Computed values

According to HSE06 on r2SCAN geometries, an In atom (bonded to 6 O at 2.13 to 2.36 Å) in amorphous oxide of In and Zn in the atomic ratio 1:1 (quenched sample no. 2, free of defects) (remark: such values missed their lab check, which had only other elements; a learned potential made the glass) has a quadrupole coupling C_Q of ¹¹⁵In of -217 MHz.
At the PBEsol on r2SCAN+rVV10 geometries level, a slab model of the orthorhombic Pca21 ZrO₂ (010) surface (free-standing, 6 cation layers) (polar axis ∥ c, double-sided H₂O adsorption at 4 per 27 Å² per face) (remark: not checked against measurements; some molecules are loosely bound and turn easily; sensitive to the arrangement of H) shows a magnitude of the difference between its faces' vacuum levels of 1.39 eV.
According to r2SCAN+rVV10, the reaction Ru(EtCp)(NC4H4) → C11H12NRu* + H* (by C-H scission; Ru(EtCp)(NC4H4) = (ethylcyclopentadienyl)(pyrrolyl)ruthenium) on clean cobalt (0001) surface (cell footprint 0.84 nm²) (remark: crowded by its periodic images) has a Bader charge of the reacting Co atom at the transition state of 0.07 e, a Bader charge of the reacting C atom at the transition state of -0.29 e and a Bader charge of the reacting H atom at the transition state of -0.08 e.
At the ωB97M-V//ωB97X-D3(BJ) level, gaseous Nb(NtBu)(NEt2) (name: (tert-butylimido)(diethylamido)niobium) (remark: a ground state's spin is unsure; spin-contaminated) shows a change in the anion's energy on relaxing from the neutral's geometry of -0.11 eV.
According to r2SCAN-D4//ωB97X-D3(BJ), the gas-phase dissociative ionization e⁻ + SeMe(CF3) → Se(CF3) + CH3⁺ + 2 e⁻ (remark: not checked against measurements) has a thermochemical threshold energy at 0 K of 12.80 eV.
According to r2SCAN+rVV10//rev-vdW-DF2, the net reaction Mo(C₆H₆)₂(gas) + 6 CH₃CH₂OH(gas) → Mo(solid) + 6 CH₃CHO(gas) + 6 C₂H₄(gas) (remark: this method missed its lab check, putting depositions too far uphill) has an electronic reaction energy of 5.85 eV, a reaction free energy with each gas at 1 bar (200 °C) of 0.67 eV, a reaction free energy with each gas at 1 bar (300 °C) of -0.25 eV and a reaction free energy with each gas at 1 bar (400 °C) of -1.16 eV.
At the optB88-vdW//rev-vdW-DF2 level, MoO₂Br₂* on Si-terminated Mo₃Si(110) (remark: the same calculation in rev-vdW-DF2 missed its lab check on binding energies) shows a harmonic free energy of adsorption at 10 Pa (200 °C) of -1.86 eV, a harmonic free energy of adsorption at 10 Pa (300 °C) of -1.56 eV and a harmonic free energy of adsorption at 10 Pa (400 °C) of -1.27 eV.
At the ωB97M-V/SMD//B3LYP-D4 level, the SiO₂ model cluster Si(OH)₂F-OSi(OH)₃ at the second intermediate of its silicon–oxygen bond cleavage by NH₃ in aqueous medium (3 further explicit waters, etchant at 1 mol/L, associative path; at this point: adduct) shows a Si-O Wiberg bond order (bond to the leaving group) of 0.58, an intrinsic atomic orbital charge on the central Si of 1.86 e, an intrinsic atomic orbital charge on the leaving O of -1.05 e and a Si-N Wiberg bond order (new bond) of 0.44.
At the harmonic transition-state theory on RPBE//rev-vdW-DF2 level, the reaction Si2H6* → SiH3SiH2* + H* on Ru(0001) precovered with 11.8 Si per nm² (1.02 nm² cell) (remark: the layer has a lower arrangement that the search missed) shows a log10 of the reaction probability per collision from the gas (300 °C) of -7.4.
At the harmonic transition-state theory on optB88-vdW//rev-vdW-DF2 level, dissociation of adsorbed CH into C and H adatoms on the Si-terminated NbSi₂(101̄2) surface (remark: the same calculation in rev-vdW-DF2 missed its lab check on barriers) shows a log10 of the forward rate constant in s⁻¹ (200 °C) of -2.3, a log10 of the forward rate constant in s⁻¹ (300 °C) of 0.4, a log10 of the forward rate constant in s⁻¹ (400 °C) of 2.3 and a log10 of the backward rate constant in s⁻¹ (300 °C, per site at unit coverages) of 4.7.
At the HSE06+rVV10 on r2SCAN+rVV10 geometries level, isolated Ti atom on free-standing monolayer octahedral (1T) PtSe₂ with one Pt site vacant (remark: the same calculation in r2SCAN+rVV10 missed its lab check; may not be converged; the atom pulls one of the sheet's from its place; a much deeper state that heals the lattice may be missing) shows a binding energy (at its deepest site, against the free atom, positive if bound) of 10.38 eV.
At the r2SCAN+rVV10//rev-vdW-DF2 level, the reaction RhCl(PF3)2* + Zn* → Rh(PF3)2* + ZnCl* on Rh(111) (remark: this method puts whole depositions too far uphill; the slab's lower magnetic state isn't used) shows a reaction energy (each species adsorbed separately) of 0.25 eV.
According to scalar-relativistic r2SCAN, an isolated pair of neutral He and Sr atoms (lowest electronic state found, spin-unrestricted) has an expectation value of S² (0.07 Å apart) of 6.00, an expectation value of S² (0.1 Å apart) of 6.00, an expectation value of S² (0.125 Å apart) of 2.08, an expectation value of S² (0.15 Å apart) of 2.01, an expectation value of S² (0.2 Å apart) of 2.02 and an expectation value of S² (0.25 Å apart) of 2.12.
At the r2SCAN on HSE06 geometries level, Al_{La} in hexagonal La₂O₃ in No. 164 (charge -1, spin 1/2, about Cs symmetry, nucleus: La with 7 O at 2.35 to 2.70 Å, 6.81 Å from the atom with the most spin) (remark: the cell is far too small for this state) shows a net spin on the atom (in its Voronoi cell) of 0.004 electrons.
At the DFT-r2SCAN level, wz-Al₀.₈₃Sc₀.₁₇N with a cation-site Lu concentration of 12.5% (zero stress, one Al₃₄Sc₈Lu₆N₄₈ special quasirandom structure (SQS)) (remark: the same calculation in HSE06 missed its lab check) shows a calculated band gap (counting any defect levels) of 3.91 eV.
According to transition-state theory on rev-vdW-DF2//r2SCAN+rVV10, the reaction Al(iBu)3 → Al(iBu)2* + iBu* (Al(iBu)3 = triisobutylaluminium) on bare W(110) (1.48 nm² cell, gas at 10 Pa) (remark: this method missed its lab check on sticking probabilities) has a log10 of the reverse rate constant in s⁻¹ (250 °C) of 5.7 and a log10 of the reaction probability per collision (250 °C) of 0.0.
At the B2GP-PLYP-D3(BJ)//ωB97X-D3(BJ) level, the gas-phase dissociative electron attachment e⁻ + AlMe2(OiPr) → AlMe2 + OiPr⁻ (remark: not checked against measurements) shows a thermochemical threshold energy at 0 K of 3.33 eV.
According to one-shot HSE06 on r2SCAN+rVV10 orbitals and geometries, a free-standing (001) film of 6 cation layers cut from tetragonal (P42/nmc) HfO2 (indexed on a 3.6 × 3.6 × 5.2 Å cell, at +3% biaxial strain, bare, held to its symmetry) (remark: not checked against measurements; keeps its phase only while its symmetry is held) has a surface energy (mean of both faces, relative to the equally strained crystal) of 1.34 J/m2 and an energy relative to the bulk monoclinic (P21/c) phase without strain of 642.1 meV per cation.
At the DFT-PBEsol level, a free-standing 2.94 nm thick (100) film of Pt in Fm-3m (15 atomic layers) shows a relaxed interlayer spacing (layers 1 and 2 from the top) of 1.904 Å, a relaxed interlayer spacing (layers 2 and 3 from the top) of 1.945 Å and a relaxed interlayer spacing (layers 3 and 4 from the top) of 1.957 Å.
According to PBE0-D3(BJ)/SMD//B3LYP-D4 with 12 explicit outer waters, the aqueous equilibrium [NbO(O2)2(H2O)2]⁻ ⇌ [NbO(O2)2(OH)]²⁻ + H2O + H⁺ (ligand, in any protonation state: peroxide) (remark: the same calculation in ωB97M-V/SMD missed its lab check; the method's mean absolute error on like measurements is 2.2 log units) has a pKa at 25 °C of 3.2.
According to DFT-r2SCAN, one absorbed water molecule (undissociated or split into a hydroxyl pair) in an amorphous oxide with cation ratio In:Ga:Zn = 3:1:1 (charge 0, as two hydroxyls, with O bonded to Zn at 2.05 Å, In at 2.10 Å, In at 2.53 Å, and O bonded to In at 2.19 Å, In at 2.22 Å, In at 2.33 Å) (remark: a learned potential made the glass) has a highest harmonic wavenumber of the defect's atoms, with the host held of 3252 cm-1 and a mean Bader charge of that O of -1.29 e.
At the harmonic transition-state theory on RPBE//rev-vdW-DF2 level, the reaction Ir(acac)(CO)* → Ir(acac)* + CO* on Si-terminated IrSi(011) (axes b < a < c) (acac: acetylacetonate) (remark: the barrier may be far too high, as the path may not begin at the reactant's lowest pose) shows a log10 of the forward rate constant in s⁻¹ (200 °C) of 1.4, a log10 of the forward rate constant in s⁻¹ (300 °C) of 3.7, a log10 of the forward rate constant in s⁻¹ (400 °C) of 5.4 and a log10 of the backward rate constant in s⁻¹ (300 °C, per site at unit coverages) of 9.5.
At the ωB97X-D3(BJ) level, gaseous WF5(SMe)⁺ (doublet, cation of: pentafluoro(methanethiolato)tungsten) shows a shortest W-F distance (center to ligand) of 1.800 Å, a longest W-F distance (center to ligand) of 1.820 Å, a W-S distance of 2.581 Å, a smallest F-W-F angle of 89 degrees, a largest F-W-F angle of 165 degrees and a smallest F-W-S angle of 82 degrees.
According to ωB97M-V//ωB97X-D3(BJ), gaseous RuF(CO) (name: carbonylfluororuthenium) has a change in the anion's energy on relaxing from the neutral's geometry of -0.20 eV.